Simulation summary

formula; symmetry; system; method; result
rhombohedral ordered Ga₀.₅Al₁.₅O₃; R3̄; (112̄0) surface plane, film 7.3 angstroms in thickness; DFT (r2SCAN); "avg. NN distance r_NN 1.771 angstrom; film thickness measured between the outermost atomic centers 6.978 angstrom; shortest interatomic contact 1.683 angstrom"
orthorhombic indium monoselenide; Pnnm; (010) surface plane, film 11.1 angstroms in thickness; DFT-PBEsol; "avg. NN distance r_NN 2.709 angstrom; film thickness measured between the outermost atomic centers 8.305 angstrom; shortest interatomic contact 2.652 angstrom"
rhombohedral GST124; R3m; isolated sheet, 1-layer slab; r2SCAN+rVV10; "avg. NN distance r_NN 2.959 angstrom; vertical distance between the top and bottom atoms 11.07 angstrom; unit-cell parameter a 4.216 angstrom"
monoclinic FeCo₂Pt₃; C2/m; (010) surface plane, film 7.6 angstroms in thickness; DFT-PBE; "avg. NN distance r_NN 2.562 angstrom; film thickness measured between the outermost atomic centers 5.700 angstrom; shortest interatomic contact 2.519 angstrom"
tetragonal IrPd; P4/mmm; (110) surface plane, film 7.8 angstroms in thickness; DFT-PBE; "avg. NN distance r_NN 2.665 angstrom; film thickness measured between the outermost atomic centers 5.936 angstrom; shortest interatomic contact 2.615 angstrom"
rock-salt ZrN; Fm-3m; (001) surface, 9.1 Å film; DFT-PBEsol; "avg. NN distance r_NN 2.201 angstrom; film thickness measured between the outermost atomic centers 6.894 angstrom; shortest interatomic contact 2.122 angstrom"
tetragonal PtNi₂; I4/mmm; (100) surface plane, film 5.3 angstroms in thickness; DFT (LDA); "avg. NN distance r_NN 2.383 angstrom; film thickness measured between the outermost atomic centers 3.673 angstrom; shortest interatomic contact 2.304 angstrom"
tetragonal MoOS; P4/nmm; isolated sheet, 2L; PBE+D3(BJ); "avg. NN distance r_NN 2.250 angstrom; vertical distance between the top and bottom atoms 12.94 angstrom; mean interlayer spacing ⟨d⟩ 7.842 angstrom"
monoclinic ordered Cd₀.₅Zn₀.₅O; Cm; (010) surface plane, film 6.8 angstroms in thickness; DFT (r2SCAN); "avg. NN distance r_NN 1.972 angstrom; film thickness measured between the outermost atomic centers 5.535 angstrom; shortest interatomic contact 1.874 angstrom"
tetragonal NaYBi; I4/mmm; (100) surface plane, film 9.0 angstroms in thickness; DFT-PBE; "avg. NN distance r_NN 3.174 angstrom; film thickness measured between the outermost atomic centers 8.401 angstrom; shortest interatomic contact 2.999 angstrom"
monoclinic Ge₂N₂O; Cc; (010) surface plane, film 8.1 angstroms in thickness; DFT-PBEsol; "avg. NN distance r_NN 1.796 angstrom; film thickness measured between the outermost atomic centers 7.120 angstrom; shortest interatomic contact 1.734 angstrom"
tetragonal potassium tetrafluoroaluminate; I4̄m2; (100) surface plane, film 14.6 angstroms in thickness; DFT-PBE; "avg. NN distance r_NN 1.885 angstrom; film thickness measured between the outermost atomic centers 13.90 angstrom"